Calculated properties

With HSE06, we obtain for Sc2AlN3 (space group P-3m1) (-1.5% biaxial strain in the (0001) plane, other dimensions held) a calculated band gap of 1.39 eV. With HSEsol, we obtain for CdHgSn2Se2 (space group Pm) a volume of 26.1 Å³/atom. Calculations on MgWRh2 (space group Cmmm) with r2SCAN yield a density of states within about 0.4 eV of the Fermi level of 0.566 states/eV per atom. Calculations on BaSr2Pb3Se5S (space group P1) with HSE06 yield a calculated band gap of 2.19 eV. Calculations on CaCdAsCl (space group R-3m) with PET-OMAD-S+D3(BJ) (machine-learned potential) yield a formation energy of -1.31 eV/atom. Calculations on Ag6Se6Te (space group R-3m, #166) with HSE06 yield a volume of 24.2 Å³/atom. Experimentally, unstrained Al2TiO5 (Cmcm) has a refractive index of 2.025 (at 589 nm, least principal value). Calculations on β-aluminum titanate (space group Cmcm, #63) ([010] axis strained uniaxially by -1.2%) with PBEsol yield a lowest optical phonon at the zone centre (negative if imaginary) of 174.4 cm⁻¹, a mean electronic relative permittivity of 4.155 and a long-wavelength refractive index (mean over directions) of 2.038. With PBEsol, we obtain for LaOF (space group F-43m) a lowest optical phonon at the zone centre (negative if imaginary) of 236.1 cm⁻¹, a mean lattice thermal conductivity at 300 K of 10.16 W/(m K) and a mean lattice thermal conductivity at 300 K with a single isotope of each element of 10.16 W/(m K). With HSE06, we obtain for Mg3Ir2RhGa3 (space group P-62m) a volume of 15.5 Å³/atom. Calculations on Ca2Ge5Mg2Si (space group Pm, #6) with PBEsol yield a volume of 23.7 Å³/atom. Calculations on Ni2AgZn (space group Fm-3m) (at 16 GPa) with r2SCAN yield a lowest optical phonon at the zone centre (negative if imaginary) of 204.0 cm⁻¹. With r2SCAN+D3(BJ), we obtain for calcium zinc oxysulfide (CaZnOS) (space group P63mc, #186) (+1.5% uniaxial deformation along [11-20], cell otherwise fixed) a lowest optical phonon at the zone centre (negative if imaginary) of 69.85 cm⁻¹, a mean electronic relative permittivity of 4.447 and a long-wavelength refractive index (mean over directions) of 2.109. With PBEsol, we obtain for BeAg2SnTe3Se (space group P1) a formation energy of -0.19 eV/atom. With MACE-MPA-0 (machine-learned potential), we obtain for Pd2PtSn (space group P4/mmm) a formation energy of -0.48 eV/atom. With r2SCAN, we obtain for Fe5MnP (space group P4/mmm, #123) (remark: doubtful: it relaxed to a cell whose proportions differ from the given one's by over 8%) a density of states within about 0.2 eV of the Fermi level of 0.627 states/eV per atom, a spin polarisation near the Fermi level of -46.01 % and a largest spin moment on one atom of 3.729 μB. Calculations on AsO3Y (space group R3m, #160) with r2SCAN yield a mean electron effective mass of 0.89 m_e.